Calculations on tetragonal Zn₄TeSe₃ (I4̄2m, #121) with r2SCAN+rVV10 yield a G of 28 GPa and an E-modulus of 74 GPa.
With r2SCAN+rVV10, we obtain for monoclinic Rb₂Zr₃Te₆ (C2/m, #12) a G of 17 GPa and an E-modulus of 44 GPa.
Calculations on rhombohedral Sr₃SmRhO₆ (R3̄c, #167) with DFT-r2SCAN yield a G of 63 GPa and an E-modulus of 160 GPa.
With r2SCAN+U, we obtain for A-site-ordered perovskite NdCu₃Fe₄O₁₂ a G of 103 GPa and an E-modulus of 266 GPa.
Calculations on orthorhombic SrB₂O₄ (Pbcn, #60) with DFT-r2SCAN yield a G of 39 GPa and an E-modulus of 100 GPa.
Calculations on monoclinic Zr₆N₅ (C2/m, #12) with DFT-r2SCAN yield a G of 124 GPa and an E-modulus of 315 GPa.
Calculations on cubic GaAs with DFT-r2SCAN yield a G of 47.7 GPa and an E-modulus of 117 GPa. Experimentally, it has a shear modulus of 48.8 GPa (zincblende, isotropic polycrystal average) and a Young's modulus of 116 GPa.
With DFT-r2SCAN, we obtain for triclinic AuSi₂₉N₄₀ (P1, #1) a G of 115 GPa and an E-modulus of 298 GPa.